Relaxed structures from a DFT study of an N vacancy near the interface of SiO2 on the polar faces of GaN

They can include metastable forms and reference structures, such as a clean host or a free molecule. Learned potentials proposed many of the starting structures, and made any amorphous part.

A reaction's end (Ga79H7N74O73Si33, charge +2), relaxed in r2SCAN:
266
Lattice="11.4786 0 0 -0.4415 11.4701 0 0.483 -0.349 25.1699" pbc="T T T"
N 2.324 8.85 0.425
N 8.447 7.244 0.514
N 4.628 11.121 0.61
N 9.385 4.213 0.676
N 6.264 4.88 0.723
N 3.225 5.728 0.695
N 0.129 6.494 0.68
N 1.9 0.465 0.818
N 1.015 3.478 0.822
N 10.736 9.581 0.809
N 7.75 10.394 0.832
N 10.325 1.212 0.874
N 7.217 1.938 0.883
N 4.126 2.72 0.954
Ga 4.123 9.331 1.189
Ga 8.025 5.444 1.281
Ga 1.883 7.056 1.275
Ga 10.298 7.753 1.268
Ga 1.048 10.111 1.34
Ga 6.786 0.141 1.424
Ga 3.719 0.888 1.369
Ga 8.997 2.457 1.433
Ga 2.759 3.971 1.441
Ga 11.13 4.75 1.355
Ga 4.97 6.072 1.407
Ga 7.377 8.62 1.402
Ga 0.574 1.714 1.489
Ga 5.893 3.174 1.53
Ga 9.499 10.928 1.498
N 8.071 5.505 3.249
N 1.909 7.05 3.233
N 10.264 7.786 3.235
N 4.121 9.307 3.169
N 3.692 0.89 3.324
N 11.16 4.733 3.301
N 5 6.265 3.293
N 7.206 8.549 3.286
N 1.041 10.076 3.275
N 6.77 0.132 3.351
N 0.598 1.683 3.401
N 8.967 2.447 3.375
N 5.88 3.199 3.429
N 2.78 3.981 3.358
N 9.436 10.855 3.407
Ga 0.13 6.525 3.919
Ga 5.425 8.055 3.936
Ga 2.365 8.817 3.929
Ga 1.922 0.386 3.982
Ga 10.306 1.184 4.037
Ga 7.21 1.917 4.027
Ga 4.097 2.682 4.017
Ga 1.008 3.478 4.003
Ga 9.393 4.245 3.973
Ga 6.34 4.995 3.999
Ga 3.213 5.771 3.963
Ga 8.533 7.253 3.962
Ga 10.759 9.55 3.964
Ga 7.66 10.346 4.005
Ga 4.56 11.084 3.966
N 1.906 0.384 5.918
N 7.187 1.92 5.947
N 4.089 2.694 5.949
N 1.008 3.465 5.922
N 9.383 4.249 5.91
N 6.316 5.006 5.925
N 3.242 5.765 5.888
N 0.14 6.525 5.872
N 8.519 7.28 5.9
N 5.44 8.051 5.883
N 2.369 8.83 5.876
N 10.762 9.56 5.899
N 7.651 10.327 5.933
N 4.558 11.087 5.912
N 10.3 1.168 5.968
Ga 11.16 4.733 6.547
Ga 1.919 7.043 6.516
Ga 6.765 0.133 6.586
Ga 3.663 0.892 6.569
Ga 0.608 1.676 6.585
Ga 8.953 2.456 6.556
Ga 5.869 3.218 6.573
Ga 2.76 3.994 6.57
Ga 8.067 5.509 6.61
Ga 4.996 6.274 6.588
Ga 10.286 7.795 6.554
Ga 7.201 8.549 6.588
Ga 4.125 9.312 6.586
Ga 1.032 10.082 6.589
Ga 9.434 10.824 6.567
N 1.94 7.046 8.433
N 6.774 0.136 8.528
N 3.654 0.898 8.508
N 0.619 1.667 8.529
N 8.933 2.453 8.472
N 5.854 3.228 8.506
N 2.728 4.01 8.498
N 11.152 4.713 8.479
N 5 6.273 8.536
N 10.275 7.796 8.493
N 7.207 8.555 8.537
N 4.138 9.312 8.544
N 9.447 10.81 8.502
N 8.043 5.506 8.559
N 1.029 10.089 8.555
Ga 10.28 1.173 9.036
Ga 0.171 6.519 9.017
Ga 7.174 1.947 9.147
Ga 4.059 2.726 9.076
Ga 9.384 4.219 9.15
Ga 4.555 11.129 9.143
Ga 1.919 0.395 9.248
Ga 0.986 3.458 9.207
Ga 3.224 5.771 9.19
Ga 8.524 7.282 9.213
Ga 5.47 8.027 9.223
Ga 2.348 8.793 9.161
Ga 10.759 9.54 9.226
Ga 7.686 10.34 9.183
Ga 6.273 4.983 9.255
N 10.241 1.184 10.906
N 0.234 6.521 10.877
N 3.992 2.758 10.953
N 7.132 1.955 11.088
N 9.364 4.205 11.083
N 3.235 5.766 11.105
N 2.385 8.799 11.105
N 7.749 10.365 11.122
N 4.543 11.15 11.115
N 0.908 3.43 11.222
N 8.519 7.267 11.178
N 5.493 8.05 11.232
N 1.937 0.405 11.295
N 6.222 4.955 11.258
N 10.797 9.485 11.252
Ga 4.14 9.342 11.507
Ga 11.113 4.845 11.625
Ga 6.809 0.159 11.712
Ga 0.439 1.571 11.729
Ga 8.928 2.415 11.683
Ga 5.725 3.118 11.736
Ga 10.357 7.592 11.69
Ga 9.546 10.907 11.695
Ga 3.757 1.049 11.757
Ga 2.727 4 11.804
Ga 8.022 5.45 11.782
Ga 1.903 6.997 11.801
Ga 7.282 8.613 11.894
Ga 1.099 10.032 11.93
Ga 4.919 6.267 11.971
O 10.627 6.055 13.066
O 10.967 0.331 13.198
O 4.885 2.038 13.206
H 2.751 3.943 13.327
H 1.687 6.92 13.307
O 6.646 -0.187 13.445
O 8.926 1.974 13.44
O 8.173 5.325 13.572
O 7.427 8.921 13.685
O 1.431 9.753 13.679
O 4.795 6.386 13.791
Si 9.822 0.921 14.267
Si 9.6 5.584 14.254
Si 7.085 10.338 14.404
Si 4.956 2.423 14.81
O 8.505 11.105 14.755
O 6.045 3.645 14.87
O 10.129 4.239 14.948
O 3.139 8.073 14.921
Si 2.373 9.494 14.944
O 3.545 10.636 14.919
Si 3.921 6.671 15.122
O 3.503 2.896 15.338
O 2.818 5.475 15.323
O 9.629 6.819 15.302
O 10.568 1.674 15.486
O 5.441 1.191 15.728
O 0.971 3.496 15.667
O 6.102 10.218 15.704
Si 10.883 3.205 15.931
Si 2.482 4.011 15.921
Si 4.741 11.07 15.931
O 7.356 5.85 16.047
Si 6.76 4.321 16.163
O 1.543 9.594 16.322
Si 8.509 6.95 16.446
O 4.771 6.792 16.54
O 7.888 3.302 16.702
O 8.179 8.531 16.652
O 10.488 9.892 16.854
O 5.601 4.442 17.301
O 4.221 10.795 17.444
O 10.34 3.37 17.47
O 2.595 4.094 17.514
Si 0.476 9.595 17.5
Si 9.006 9.663 17.477
O 8.088 10.982 17.674
Si 5.242 5.933 17.851
O 9.089 6.495 17.891
Si 8.809 3.217 18.04
O 0.493 8.159 18.285
O 0.893 10.768 18.569
O 6.562 6.428 18.705
O 8.564 1.832 18.824
Si 4.861 -0.151 18.949
Si 2.713 4.861 18.906
O 4.021 5.824 18.91
Si 7.989 0.337 18.973
O 9.366 9.214 19.008
O 6.393 0.298 19.133
O 8.337 4.368 19.094
Si 8.098 5.972 19.063
O 3.943 1.158 19.22
O 1.412 5.784 19.209
Si 0.928 7.279 19.568
O 2.871 3.66 19.963
O 4.006 10.06 19.951
Si 1.156 -0.138 20.078
Si 3.105 2.099 20.247
O 2.218 8.026 20.238
O 1.632 1.389 20.308
O 8.113 11.097 20.331
Si 9.393 10.12 20.355
O 8.546 6.619 20.477
O 10.668 11.102 20.528
O 11.185 7.153 20.653
Si 2.82 9.392 20.803
O 1.657 10.452 21.081
Si 9.715 7.384 21.284
O 9.411 8.967 21.483
O 3.988 2.167 21.606
O 5.31 -0.015 22.37
O 3.323 8.902 22.392
H 4.344 8.945 22.647
Si 4.821 1.466 22.765
O 9.608 6.804 22.838
O 1.18 7.636 23.442
O 5.531 8.985 23.392
O 6.053 2.211 23.532
O 4.948 4.494 23.48
O 11.042 4.617 23.493
O 2.327 5.017 23.545
O 9.769 2.241 23.608
O 8.351 4.447 23.62
O 1.118 1.152 23.688
O 7.817 -0.231 23.771
O 6.903 6.602 23.784
O 4.231 6.92 23.805
Si 2.302 8.68 23.821
O 8.173 8.663 23.828
O 1.761 10.2 23.81
O 9.935 10.632 23.811
Ga 5.635 10.796 23.848
O 3.691 1.091 23.932
Ga 6.613 3.962 23.932
Ga 0.764 5.889 23.892
Si 9.785 3.787 24.02
Si 8.49 7.088 23.956
Ga 10.853 0.899 24.07
Si 3.773 5.352 24.071
Si 2.331 0.289 24.232
Si 5.664 7.589 24.16
Si 8.464 10.184 24.225
H 7.679 1.554 25.027
H 1.514 3.079 24.968
H 11.154 9.357 24.964
H 4.672 2.38 25.108

A reaction's end (Ga79H7N74O73Si33, charge +2), relaxed in r2SCAN:
266
Lattice="11.4786 0 0 -0.4415 11.4701 0 0.483 -0.349 25.1699" pbc="T T T"
N 8.547 7.103 0.59
N 9.36 4.132 0.721
N 3.278 5.821 0.725
N 2.29 8.737 0.717
N 4.561 11.07 0.683
N 1.875 0.345 0.78
N 10.256 1.09 0.833
N 1.016 3.407 0.827
N 6.258 4.874 0.778
N 0.135 6.401 0.787
N 7.626 10.133 0.805
N 7.173 1.845 0.872
N 10.729 9.488 0.859
N 4.095 2.671 0.967
Ga 4.124 9.271 1.3
Ga 6.762 0.017 1.413
Ga 3.669 0.835 1.416
Ga 0.539 1.608 1.433
Ga 8.959 2.349 1.44
Ga 2.778 3.983 1.431
Ga 11.13 4.661 1.424
Ga 8.037 5.378 1.39
Ga 5.076 6.34 1.415
Ga 10.289 7.674 1.375
Ga 7.078 8.359 1.385
Ga 9.382 10.769 1.445
Ga 5.866 3.133 1.538
Ga 1.856 6.967 1.468
Ga 1.002 10.05 1.466
N 8.062 5.436 3.32
N 10.263 7.718 3.321
N 7.192 8.462 3.339
N 4.106 9.257 3.278
N 6.758 0.065 3.351
N 3.661 0.843 3.36
N 0.573 1.618 3.364
N 8.949 2.381 3.375
N 5.87 3.143 3.437
N 2.767 3.944 3.356
N 11.141 4.664 3.353
N 4.989 6.212 3.353
N 1.89 6.98 3.376
N 1.014 10.028 3.369
N 9.399 10.783 3.38
Ga 1.894 0.347 4.023
Ga 10.284 1.104 4.022
Ga 7.192 1.848 4.034
Ga 4.081 2.641 4.029
Ga 1.002 3.406 4.008
Ga 9.378 4.167 4.017
Ga 6.307 4.944 4.033
Ga 3.233 5.709 4.02
Ga 0.109 6.454 4.009
Ga 8.511 7.208 4.014
Ga 5.424 7.993 4.018
Ga 2.353 8.77 4.012
Ga 10.72 9.501 4.009
Ga 7.635 10.255 4.007
Ga 4.548 11.038 4.001
N 1.003 3.413 5.934
N 9.378 4.195 5.946
N 3.24 5.715 5.944
N 0.129 6.472 5.947
N 2.356 8.789 5.947
N 10.744 9.517 5.941
N 4.549 11.051 5.947
N 1.892 0.347 5.953
N 10.29 1.117 5.964
N 7.178 1.874 5.958
N 4.081 2.655 5.966
N 6.309 4.959 5.963
N 8.512 7.229 5.954
N 5.429 8.005 5.96
N 7.639 10.278 5.95
Ga 6.761 0.088 6.604
Ga 3.654 0.856 6.592
Ga 0.59 1.634 6.607
Ga 8.946 2.402 6.573
Ga 5.863 3.174 6.597
Ga 2.749 3.948 6.601
Ga 11.155 4.676 6.587
Ga 8.06 5.459 6.646
Ga 4.992 6.225 6.64
Ga 1.918 6.993 6.565
Ga 10.274 7.75 6.602
Ga 7.196 8.506 6.628
Ga 4.119 9.275 6.632
Ga 1.015 10.044 6.627
Ga 9.415 10.783 6.589
N 6.774 0.106 8.549
N 3.651 0.869 8.532
N 8.934 2.422 8.491
N 5.853 3.199 8.534
N 2.72 3.979 8.531
N 11.151 4.678 8.518
N 1.946 7.012 8.479
N 10.275 7.765 8.538
N 9.445 10.782 8.525
N 0.611 1.639 8.552
N 8.044 5.471 8.596
N 5.001 6.24 8.587
N 7.21 8.523 8.577
N 4.139 9.286 8.588
N 1.025 10.059 8.59
Ga 0.175 6.486 9.05
Ga 10.276 1.142 9.062
Ga 4.056 2.698 9.093
Ga 7.178 1.918 9.162
Ga 0.984 3.425 9.243
Ga 9.383 4.187 9.184
Ga 3.226 5.738 9.235
Ga 8.524 7.248 9.248
Ga 2.348 8.764 9.191
Ga 7.686 10.31 9.204
Ga 4.556 11.104 9.164
Ga 1.913 0.368 9.266
Ga 6.278 4.956 9.294
Ga 5.472 7.999 9.26
Ga 10.755 9.514 9.254
N 10.245 1.167 10.932
N 0.249 6.504 10.909
N 3.994 2.745 10.968
N 7.145 1.944 11.1
N 9.37 4.194 11.122
N 2.394 8.78 11.132
N 7.758 10.349 11.14
N 4.55 11.139 11.141
N 3.245 5.745 11.156
N 8.527 7.246 11.211
N 1.939 0.39 11.309
N 0.911 3.41 11.258
N 6.232 4.951 11.305
N 5.502 8.04 11.27
N 10.801 9.472 11.283
Ga 4.145 9.33 11.536
Ga 6.82 0.148 11.715
Ga 3.757 1.033 11.747
Ga 8.936 2.4 11.708
Ga 5.738 3.115 11.738
Ga 11.122 4.833 11.655
Ga 10.367 7.58 11.716
Ga 9.552 10.893 11.718
Ga 0.443 1.553 11.764
Ga 2.732 3.977 11.839
Ga 8.034 5.437 11.835
Ga 1.913 6.983 11.839
Ga 7.296 8.598 11.914
Ga 1.108 10.018 11.94
Ga 4.926 6.266 12.021
O 10.645 6.081 13.089
O 11.004 0.35 13.221
O 4.944 2.121 13.211
H 2.745 3.906 13.363
H 1.721 6.93 13.351
O 8.96 1.993 13.473
O 6.255 11.276 13.45
O 8.206 5.345 13.634
O 7.5 8.92 13.7
O 1.456 9.737 13.683
O 4.801 6.489 13.842
Si 9.863 0.943 14.293
Si 9.644 5.604 14.29
Si 7.143 10.336 14.407
Si 5.038 2.516 14.799
O 3.62 10.683 14.787
O 8.551 11.119 14.771
O 6.085 3.768 14.902
O 10.225 4.255 14.936
Si 2.417 9.573 14.947
O 3.139 8.13 15.07
Si 3.941 6.729 15.191
O 3.589 2.932 15.38
O 2.859 5.509 15.356
O 9.686 6.82 15.36
O 10.613 1.7 15.511
O 5.599 1.259 15.62
O 1.053 3.496 15.712
O 6.136 10.227 15.69
Si 4.81 11.156 15.8
Si 10.957 3.23 15.94
Si 2.555 4.038 15.954
O 7.375 5.945 16.116
Si 6.816 4.402 16.202
O 1.589 9.843 16.304
Si 8.558 7.02 16.484
O 4.793 6.807 16.623
O 8.238 8.604 16.647
O 7.968 3.391 16.704
O 10.491 10.057 16.784
O 4.205 11.037 17.287
O 5.69 4.481 17.38
Si 0.469 9.719 17.429
Si 9.037 9.774 17.447
O 10.42 3.443 17.474
O 2.703 4.139 17.546
O 8.075 11.059 17.638
Si 5.291 5.956 17.929
O 9.109 6.594 17.95
Si 8.893 3.287 18.039
O 0.428 8.204 18.05
O 0.838 10.79 18.61
Si 4.858 0.16 18.756
O 8.682 1.895 18.814
Si 8.004 0.439 18.927
Si 2.716 4.942 18.921
O 6.594 6.456 18.852
O 6.406 0.545 19.004
O 3.956 1.483 19.04
O 4.08 5.84 19.009
O 9.43 9.34 18.977
O 8.414 4.419 19.112
O 1.426 5.907 19.093
Si 8.17 6.019 19.131
Si 0.956 7.429 19.364
O 3.962 10.4 19.704
O 2.283 8.231 19.834
O 2.732 3.776 20.033
Si 1.164 -0.127 20.131
Si 3.079 2.212 20.197
O 1.667 1.401 20.3
O 8.091 11.161 20.286
Si 9.384 10.195 20.355
O 11.288 7.386 20.541
Si 2.925 9.524 20.538
O 8.694 6.605 20.552
O 10.672 11.15 20.621
H 5.682 6.942 20.835
O 1.712 10.45 21.075
Si 9.853 7.478 21.278
O 3.996 2.216 21.536
O 9.354 9.012 21.465
O 5.83 7.184 21.759
O 3.776 8.919 21.765
O 5.367 0.138 22.489
Si 4.8 8.053 22.602
Si 4.729 1.569 22.789
O 9.982 6.876 22.834
O 5.816 2.559 23.541
O 5.145 5.264 23.525
O 0.981 0.583 23.604
O 9.689 2.265 23.645
O 11.087 4.564 23.558
O 2.356 4.963 23.637
O 3.594 7.252 23.593
O 8.431 4.965 23.749
O 1.069 7.672 23.695
O 7.27 10.863 23.679
O 8.037 8.143 23.82
O 5.404 8.845 23.835
O 2.398 9.988 23.791
O 3.521 1.171 23.87
O 9.759 10.368 23.87
Ga 5.485 10.669 23.905
Ga 10.685 0.682 24.043
Ga 0.779 5.865 24.003
Si 8.854 6.73 23.991
Si 9.821 3.799 24.115
Ga 6.49 4.191 24.058
Si 3.721 5.594 24.135
Si 2.37 0.064 24.177
Si 2.393 8.411 24.169
Si 8.296 9.767 24.189
H 7.649 1.492 25.018
H 1.52 3.075 24.973
H 11.172 9.2 25.007
H 4.644 2.319 25.123

A reaction's end (Ga79H7N74O73Si33, charge +2), relaxed in r2SCAN:
266
Lattice="11.4786 0 0 -0.4415 11.4701 0 0.483 -0.349 25.1699" pbc="T T T"
N 2.273 8.874 0.405
N 8.41 7.235 0.478
H 5.347 7.399 0.568
N 9.351 4.218 0.671
N 6.25 4.82 0.706
N 3.161 5.723 0.67
N 0.109 6.492 0.665
N 4.542 11.313 0.696
N 1.848 0.494 0.822
N 0.959 3.483 0.822
N 10.673 9.587 0.794
N 7.707 10.405 0.816
N 10.285 1.226 0.866
N 7.198 1.926 0.882
N 4.068 2.79 0.953
Ga 3.911 9.585 1.149
Ga 11.09 4.761 1.347
Ga 7.984 5.434 1.268
Ga 1.86 7.08 1.252
Ga 10.3 7.747 1.25
Ga 0.98 10.131 1.308
Ga 6.749 0.155 1.449
Ga 3.625 0.999 1.413
Ga 8.963 2.468 1.43
Ga 2.683 4.001 1.446
Ga 4.915 5.945 1.398
Ga 7.537 8.65 1.439
Ga 0.521 1.729 1.494
Ga 5.863 3.143 1.525
Ga 9.46 10.954 1.484
N 4.095 9.324 3.107
N 8.036 5.508 3.239
N 1.881 7.059 3.218
N 10.231 7.79 3.219
N 11.125 4.742 3.297
N 4.965 6.251 3.273
N 7.189 8.551 3.274
N 1.005 10.088 3.255
N 6.744 0.136 3.368
N 3.642 0.916 3.354
N 0.556 1.693 3.405
N 8.932 2.454 3.374
N 5.844 3.195 3.427
N 2.737 3.993 3.363
N 9.401 10.861 3.396
Ga 0.105 6.531 3.91
Ga 5.389 8.053 3.886
Ga 2.332 8.826 3.904
Ga 1.877 0.394 3.988
Ga 10.268 1.19 4.038
Ga 7.18 1.926 4.035
Ga 4.059 2.703 4.032
Ga 0.969 3.487 4.008
Ga 9.362 4.249 3.97
Ga 6.307 4.993 3.996
Ga 3.179 5.781 3.961
Ga 8.51 7.243 3.966
Ga 10.728 9.557 3.953
Ga 7.632 10.355 4.016
Ga 4.525 11.102 3.959
N 5.413 8.056 5.844
N 1.876 0.388 5.921
N 0.981 3.47 5.925
N 9.358 4.252 5.906
N 6.291 5.009 5.92
N 3.216 5.771 5.885
N 0.115 6.531 5.863
N 8.495 7.281 5.896
N 2.346 8.838 5.854
N 10.737 9.564 5.889
N 7.626 10.329 5.936
N 4.53 11.092 5.904
N 10.271 1.17 5.967
N 7.16 1.925 5.951
N 4.062 2.704 5.96
Ga 11.135 4.739 6.545
Ga 1.896 7.052 6.507
Ga 6.738 0.137 6.586
Ga 3.635 0.898 6.57
Ga 0.58 1.681 6.588
Ga 8.928 2.459 6.557
Ga 5.843 3.224 6.58
Ga 2.732 4.002 6.576
Ga 8.042 5.51 6.609
Ga 4.972 6.282 6.577
Ga 10.263 7.8 6.551
Ga 7.172 8.549 6.578
Ga 4.103 9.314 6.571
Ga 1.008 10.085 6.584
Ga 9.411 10.826 6.569
N 1.923 7.05 8.423
N 6.754 0.138 8.527
N 3.637 0.9 8.508
N 0.6 1.669 8.529
N 8.914 2.454 8.471
N 5.836 3.23 8.51
N 2.709 4.012 8.502
N 11.133 4.716 8.475
N 4.982 6.276 8.527
N 10.256 7.799 8.487
N 7.187 8.554 8.527
N 4.122 9.315 8.53
N 1.011 10.09 8.548
N 9.431 10.81 8.5
N 8.025 5.508 8.555
Ga 10.262 1.174 9.035
Ga 0.154 6.522 9.009
Ga 4.04 2.728 9.082
Ga 9.366 4.22 9.147
Ga 4.536 11.129 9.143
Ga 1.901 0.396 9.248
Ga 7.157 1.949 9.151
Ga 0.967 3.46 9.209
Ga 3.207 5.775 9.187
Ga 8.506 7.283 9.208
Ga 5.451 8.029 9.219
Ga 2.332 8.796 9.155
Ga 10.744 9.541 9.226
Ga 7.668 10.339 9.177
Ga 6.256 4.986 9.255
N 10.228 1.184 10.903
N 0.225 6.522 10.866
N 3.983 2.758 10.959
N 7.122 1.956 11.09
N 9.354 4.205 11.076
N 3.224 5.766 11.103
N 2.373 8.799 11.095
N 7.739 10.364 11.114
N 4.533 11.148 11.117
N 0.897 3.428 11.22
N 8.508 7.266 11.172
N 5.481 8.052 11.228
N 1.928 0.405 11.29
N 6.214 4.954 11.254
N 10.789 9.485 11.254
Ga 4.125 9.341 11.51
Ga 11.104 4.844 11.616
Ga 6.801 0.157 11.711
Ga 0.428 1.567 11.733
Ga 8.919 2.416 11.683
Ga 5.716 3.117 11.744
Ga 10.348 7.589 11.686
Ga 9.536 10.907 11.691
Ga 3.748 1.048 11.763
Ga 2.715 4 11.807
Ga 8.014 5.449 11.781
Ga 1.891 6.998 11.796
Ga 7.273 8.613 11.889
Ga 1.094 10.034 11.932
Ga 4.913 6.264 11.966
O 10.626 6.053 13.052
O 10.985 0.344 13.185
O 4.884 2.033 13.213
H 2.737 3.941 13.331
H 1.673 6.925 13.302
O 6.666 -0.178 13.447
O 8.943 1.983 13.44
O 8.184 5.307 13.567
O 7.44 8.925 13.676
O 1.474 9.766 13.672
O 4.827 6.356 13.786
Si 9.609 5.578 14.248
Si 9.842 0.931 14.262
Si 7.108 10.343 14.401
O 8.535 11.105 14.738
Si 4.974 2.414 14.823
O 6.074 3.627 14.87
O 10.156 4.241 14.944
O 3.188 8.068 14.877
Si 2.412 9.485 14.939
O 3.579 10.629 14.934
Si 3.956 6.665 15.116
O 2.845 5.48 15.327
O 9.646 6.823 15.28
O 3.528 2.903 15.352
O 10.595 1.679 15.477
O 5.454 1.182 15.744
O 0.997 3.503 15.672
O 6.141 10.222 15.707
Si 10.91 3.209 15.931
Si 2.507 4.019 15.935
O 7.392 5.839 16.038
Si 4.772 11.057 15.953
Si 6.793 4.311 16.158
O 1.587 9.549 16.316
Si 8.542 6.944 16.44
O 4.811 6.795 16.529
O 7.919 3.292 16.701
O 8.216 8.524 16.658
O 10.547 9.851 16.862
O 5.636 4.444 17.294
O 10.369 3.367 17.468
O 2.616 4.112 17.526
Si 0.539 9.568 17.514
Si 9.061 9.644 17.483
O 4.272 10.747 17.463
O 8.156 10.974 17.675
Si 5.291 5.94 17.843
O 9.14 6.477 17.873
Si 8.84 3.209 18.04
O 0.576 8.146 18.321
O 0.955 10.76 18.554
O 6.618 6.433 18.689
O 8.595 1.825 18.823
Si 2.78 4.861 18.925
O 4.082 5.83 18.909
Si 4.912 -0.2 18.973
Si 8.042 0.32 18.975
O 9.414 9.195 19.014
O 6.449 0.259 19.138
O 8.373 4.363 19.093
Si 8.151 5.969 19.053
O 4.004 1.129 19.193
O 1.495 5.785 19.27
Si 1.03 7.291 19.619
O 2.98 3.645 19.96
O 4.072 10.047 20.004
Si 1.235 -0.149 20.067
Si 3.168 2.072 20.217
O 1.682 1.395 20.265
O 2.294 8.045 20.302
O 8.184 11.094 20.333
Si 9.463 10.116 20.351
O 8.61 6.622 20.461
O 10.741 11.09 20.515
O 11.259 7.145 20.676
Si 2.919 9.391 20.94
O 1.738 10.484 21.087
Si 9.782 7.384 21.27
O 9.481 8.963 21.481
O 4.046 2.092 21.584
O 5.268 -0.128 22.441
O 3.333 8.953 22.496
Si 4.817 1.387 22.774
O 9.655 6.795 22.826
O 6.056 2.133 23.531
O 4.917 4.408 23.529
O 11.02 4.603 23.5
O 2.277 4.973 23.513
O 1.149 7.643 23.467
O 9.711 2.239 23.607
O 8.319 4.438 23.606
O 6.934 6.604 23.598
O 1.081 1.204 23.694
O 4.22 6.834 23.712
Si 2.279 8.73 23.734
O 7.705 -0.293 23.76
O 8.194 8.665 23.776
O 1.622 10.217 23.849
O 9.868 10.671 23.796
O 3.651 1.085 23.927
Ga 6.603 3.874 23.922
Ga 0.737 5.897 23.861
Si 8.505 7.098 23.898
Si 9.753 3.786 24.012
Si 3.721 5.287 24.045
Ga 5.529 10.738 23.958
Ga 10.82 0.918 24.056
Si 2.276 0.306 24.225
Si 5.644 7.364 24.152
Si 8.41 10.186 24.2
O 5.564 8.902 24.521
H 11.108 9.357 24.946
H 7.648 1.528 25.027
H 1.462 3.078 24.968
H 4.596 2.421 25.106
